DFT results

Q: What does r2SCAN give for tetragonal TaNi$_{6}$Si (P4/mmm, No. 123)?
A: The average DOS within approximately ±0.2 eV of the Fermi level is 0.484 states/eV per atom.

Task: estimate the SCAN result for rhombohedral Ti$_{2}$ZnN (R$\bar{3}$m, No. 166) (+2.4% uniaxial deformation along [1$\bar{1}$00]).
Answer: average DOS within approximately ±0.2 eV of the Fermi level 0.574 states/eV per atom and ⟨v$_{F}$⟩ 3.084 10⁵ m/s

Q: What does PBEsol give for monoclinic Sc$_{2}$ZrTaN$_{4}$ (P2/m, No. 10) (+0.75% uniaxial deformation along [001])?
A: The average DOS within approximately ±0.2 eV of the Fermi level is 0.275 states/eV per atom, the strain energy is 0.725 meV per atom and the uniaxial normal stress (compression negative) is 2.945 GPa.

Task: estimate the PBEsol result for orthorhombic Zr$_{3}$ZnP (Cmcm, No. 63).
Answer: average DOS within approximately ±0.2 eV of the Fermi level 0.758 states/eV per atom, Voigt–Reuss–Hill shear modulus 45.80 GPa, isotropic Young's modulus in the Voigt–Reuss–Hill (VRH) scheme 121.4 GPa, Poisson's ratio (Voigt–Reuss–Hill average) 0.325, polycrystalline longitudinal sound velocity 5.251 km/s and transverse elastic wave velocity in the polycrystal 2.674 km/s

Q: What does PBEsol give for tetragonal InCuGa$_{2}$Te$_{4}$ (I$\bar{4}$2m, No. 121)?
A: The average DOS within approximately ±0.2 eV of the Fermi level is 0.564 states/eV per atom.

Task: estimate the r2SCAN result for hexagonal Ni$_{3}$AuIn$_{2}$ (P6/mmm, No. 191) ((0001) biaxial strain, ε$_{∥}$ = -2.4%, ε$_{⊥}$ = 0).
Answer: average DOS within approximately ±0.2 eV of the Fermi level 0.745 states/eV per atom, strain energy 20.43 meV per atom and average of the two in-plane principal stresses (tension taken as positive) -8.712 GPa

Q: What does rev-vdW-DF2 give for trigonal NbMoAlC (P$\bar{3}$m1, No. 164)?
A: The average DOS within approximately ±0.2 eV of the Fermi level is 0.392 states/eV per atom.

Q: What does r2SCAN give for rhombohedral Ru$_{3}$Ir$_{2}$Co$_{2}$ (R$\bar{3}$m, No. 166)?
A: The average DOS within approximately ±0.2 eV of the Fermi level is 1.066 states/eV per atom, the spin polarization ratio near the Fermi energy is -18.67 % and the largest single-site spin moment (m$_{max}$) is 1.863 μB.

Q: What does LDA give for hexagonal ZnPbTi$_{4}$N$_{2}$ (P$\bar{6}$m2, No. 187) ((0001) biaxial strain, ε$_{∥}$ = +1.6%, ε$_{⊥}$ = 0)?
A: The average DOS within approximately ±0.2 eV of the Fermi level is 0.588 states/eV per atom, the strain energy is 7.156 meV per atom and the average of the two in-plane principal stresses (tension taken as positive) is 5.395 GPa.

Task: estimate the AM05 result for Ba2Pt3AgSn4 (P-4m2).
Answer: average DOS within approximately ±0.2 eV of the Fermi level 0.496 states/eV per atom

Q: What does r2SCAN give for Mn2CoSn (F-43m) (at 10 GPa)?
A: The average DOS within approximately ±0.2 eV of the Fermi level is 0.603 states/eV per atom, the ⟨v$_{F}$⟩ is 3.608 10⁵ m/s, the spin polarization ratio near the Fermi energy is -46.39 % and the largest single-site spin moment (m$_{max}$) is 3.729 μB.

Task: estimate the HISS result for tetragonal Cu$_{3}$CS$_{4}$ (I$\bar{4}$2m, No. 121) (remark: doubtful: the average over energy may be far from the value at the Fermi level itself, and can even change the other way).
Answer: average DOS within approximately ±0.2 eV of the Fermi level 0.537 states/eV per atom

Task: estimate the HSE06 result for 1T-palladium diselenide (strained +2.4% in shear between [0001] and [1$\bar{1}$00]).
Answer: average DOS within approximately ±0.2 eV of the Fermi level 0.294 states/eV per atom, ⟨v$_{F}$⟩ 4.936 10⁵ m/s, strain energy 0.599 meV per atom and τ 0.469 GPa

Q: What does LDA give for Nb2MoS2Se4 (P3m1) (+2.4% uniaxial strain along [11-20])?
A: The average DOS within approximately ±0.2 eV of the Fermi level is 0.621 states/eV per atom.

Q: What does MS-PBEl give for hexagonal YZn$_{2}$Al (P6$_{3}$/mmc, No. 194)?
A: The average DOS within approximately ±0.2 eV of the Fermi level is 0.231 states/eV per atom.

Task: estimate the MGGAC result for tetragonal Sr$_{2}$Pt$_{4}$Ga$_{3}$Al (P$\bar{4}$m2, No. 115) (+1% uniaxial deformation along [001]).
Answer: average DOS within approximately ±0.2 eV of the Fermi level 0.467 states/eV per atom

Task: estimate the r2SCAN result for tetragonal Sm$_{4}$SbSe$_{3}$ (I4/mmm, No. 139) ((001) biaxial strain, ε$_{∥}$ = -3%, ε$_{⊥}$ = 0).
Answer: average DOS within approximately ±0.2 eV of the Fermi level 1.701 states/eV per atom, spin polarization ratio near the Fermi energy 97.14 %, largest single-site spin moment (m$_{max}$) 5.669 μB, strain energy 22.78 meV per atom and average of the two in-plane principal stresses (tension taken as positive) -4.646 GPa

Task: estimate the vdW-DF3-opt1 result for tetragonal ScAu$_{2}$Ga$_{7}$ (I4/mmm, No. 139).
Answer: average DOS within approximately ±0.2 eV of the Fermi level 0.351 states/eV per atom

Task: estimate the MS-B86bl result for L12 Ni3Sn (Pm-3m) (remark: doubtful: the average over energy may be far from the value at the Fermi level itself, and can even change the other way).
Answer: average DOS within approximately ±0.2 eV of the Fermi level 0.668 states/eV per atom

Task: estimate the PBEsol result for monoclinic Li$_{5}$AgSe$_{4}$ (C2/m, No. 12).
Answer: average DOS within approximately ±0.2 eV of the Fermi level 0.160 states/eV per atom

Task: estimate the optB88-vdW result for L12 TiPt3 (Pm-3m) (+0.5% uniaxial strain along [001]) (remark: doubtful).
Answer: average DOS within approximately ±0.2 eV of the Fermi level 0.544 states/eV per atom

Task: estimate the LDA+SOC result for CaCoSb2 (P4/nmm).
Answer: average DOS within approximately ±0.2 eV of the Fermi level 0.632 states/eV per atom, largest single-site spin moment (m$_{max}$) 0.558 μB and maximum absolute local orbital moment 0.045 μB

Task: estimate the SG4 result for monoclinic Y$_{2}$Pt$_{6}$Al (C2/m, No. 12).
Answer: average DOS within approximately ±0.2 eV of the Fermi level 0.447 states/eV per atom

Task: estimate the rev-vdW-DF2 result for Ge2Te3 (P-31m) (+1.5% uniaxial strain along [0001], other dimensions held).
Answer: average DOS within approximately ±0.2 eV of the Fermi level 0.448 states/eV per atom, strain energy 0.655 meV per atom and uniaxial normal stress (compression negative) 0.502 GPa